Q: What does r2SCAN give for Ti₈C₃ON₃ in R3̄m?
A: The cell volume per atom is 10.3 A^3/atom.

Q: What does r2SCAN give for MnPt₅Ge in P4/mmm?
A: The elastic tensor component C11 is 299 GPa, the elastic tensor component C12 is 187 GPa, the elastic tensor component C13 is 165 GPa, the elastic tensor component C33 is 272 GPa, the elastic tensor component C44 is 85.3 GPa and the elastic tensor component C66 is 117 GPa.